First-principles data

## RuGe0.5Si0.5 [P213], configurationally random alloy
DFT-r2SCAN results
atomic volume: 13.7 A^3/atom

## intermetallic BaPtAuSn2 [P4/nmm], (001) surface plane, terminated by Ba over Sn and, on the other side, terminated by Pt over 2 Sn
DFT-r2SCAN results
mean surface excess energy per unit area: 0.99 J/m²
isotropic part of the mean tensile surface stress: -0.4 N/m

## antiperovskite OSnSr3 [Pm-3m], neutral oxygen-site vacancy, oxygen-rich environment
r2SCAN+rVV10 results
formation energy without structural relaxation: 7.30 eV

## tetragonal spinel LiZnNbO4 [P4322], (110) surface, ending in half a plane of Zn over Li2O2, from the bulk band edges
DFT-r2SCAN results
electron affinity χ: 3.32 eV

## pyrite-type IrO2, (110) surface plane, terminated by O over Ir2O2
DFT-r2SCAN results
outward relaxation of surface O atoms relative to the slab center: -0.02 Å

## C4H6DyFO6 [C2/m], (001) surface plane, terminated by 2 H over O and 2 O, from the bulk band edges
r2SCAN+rVV10 results
remark: 4f levels left out
electron affinity χ: 1.68 eV

## 6H-ZnSe [P63mc], (10-10) surface, ending in ZnSe over ZnSe, from the bulk band edges
DFT-r2SCAN results
IP: 6.18 eV
experimental value: ZnSe (phase not stated): ionisation energy 6.82 eV (photothreshold)

## Bi2F2O9Rb2Se3 [Cm], rubidium-on-bismuth antisite, Wyck. 2a, frac. coords. 0.71 0 0.18
r2SCAN with HSE06 band edges results
remark: further charges may be stable
charge-state transition level (2−/1−) referenced to the VBM: 1.35 eV
charge-state transition level (2−/1−) under the CBM: 3.18 eV

## hafnon (HfO4Si), defect pair of the hydrogen interstitial and substitutional nitrogen on the oxygen site
PBE0 results
remark: N_O–H_i(-2) is lower with its parts further apart
binding energy (energy released on pairing) for N_O (q = -1) + H_i (q = -1) ⇌ (N_O-H_i) (q = -2): -0.48 eV

## La4PtAu3 [Pmm2], (001) surface, ending in La over Pt
DFT-r2SCAN results
work function Φ: 2.58 eV

## yttrium scandium oxide (Y3ScO6) [R-3], oxygen-site vacancy, at (0.03, 0.21, 0.4), Wyckoff 18f, defect E_form minimized over allowed chemical potentials
r2SCAN with HSE06 band edges results
remark: further charges may be stable
energy of formation for net charge +2 with the electron chemical potential at the VBM: -6.87 eV
energy of formation for net charge +1 with the electron chemical potential at the VBM: -3.73 eV
energy of formation for net charge 0 with the electron chemical potential at the VBM: 0.51 eV
energy of formation for net charge -1 with the electron chemical potential at the VBM: 6.16 eV
energy of formation for net charge -2 with the electron chemical potential at the VBM: 12.18 eV

## body-centered tetragonal In, Al at infinite dilution
DFT-r2SCAN results
remark: it replaces In
solution energy referenced to the solute's elemental chemical potential: 0.59 eV
solution enthalpy at the solid solubility limit: 0.59 eV
volume change ΔV: -8.6 Å³ per solute atom

## chromium tin sulfide (CrSnS3) [P21/m]
r2SCAN+rVV10 results
area-normalized exfoliation energy: 18.9 meV/Å²
exfoliation energy: 44 meV/atom
monolayer ionization potential: 5.63 eV

## zinc gallium oxide (ZnGa2O4) [Imma], substitutional silicon on the gallium site, atomic position 4e: 0, 0.25, 0.63
DD-RSH-CAM results
charge-state transition level (0/1+) referenced to the VBM: 4.84 eV
donor ionization energy (0/1+): 0.03 eV

## CaGa2O4 [Pna21], (100) surface, ending in 3 O over CaO
DFT-r2SCAN results
surface formation energy: 1.41 J/m²

## cesium mercury bromide (Cs3HgBr5) [Pnma], (011) surface plane, terminated by Br over Br and Hg, from the bulk band edges
r2SCAN+rVV10 results
electron affinity χ: 3.90 eV

## sodium copper zirconium sulfide (Na2Cu2ZrS4) [C2/m], substitutional fluorine on the sulfur site, Wyckoff position 4i (0.49, 0, 0.25), at the chemical potential limit that most favours the defect
r2SCAN with HSE06 band edges results
remark: further charges may be stable
formation energy for EF in the middle of the band gap: 1.14 eV

## BaAg2GeS4 [I-42m], (001) surface, ending in half a plane of Ag over 2 S
DFT-r2SCAN results
theoretical surface electronic gap: 1.05 eV

## Ba9Ge4O [I4/m], (110) surface plane, terminated by Ba over Ge, from the bulk band edges
DFT-r2SCAN results
IP: 2.02 eV

## BaTeS3 [Pnma], interstitial Ba, in the growth that favours it most
r2SCAN+rVV10 with HSE06 band edges results
remark: further charges may be stable
energy of formation for net charge +2 with the electron chemical potential at the VBM: 0.96 eV
energy of formation for net charge +1 with the electron chemical potential at the VBM: 2.68 eV
energy of formation for net charge 0 with the electron chemical potential at the VBM: 3.94 eV

## bismuth ruthenium selenide (BiRuSe) [P21/c], substitutional nitrogen on the selenium site
r2SCAN with HSE06 band edges results
number of unpaired electrons in the +1 charge state: 0.00
number of unpaired electrons in the 0 charge state: 1
number of unpaired electrons in the -1 charge state: 0.00

## K2O12P4Sr [I-4], potassium self-interstitial
DFT-HSE06 results
remark: further charges may be stable
charge-state transition level (0/1+) referenced to the VBM: 6.92 eV
donor ionization energy (0/1+): 0.73 eV

## silver manganese fluoride (Ag6MnF12) [R-3], (0001) surface plane, terminated by 3 F over 3 F and 3 Ag
DFT-r2SCAN results
direction-averaged surface stress (tensile positive): 1.0 N/m

## strontium copper zinc oxide (Sr9Cu2Zn4O14) [C2/m], neutral copper-site vacancy, copper-rich environment
DFT-r2SCAN results
formation energy E_f: 1.85 eV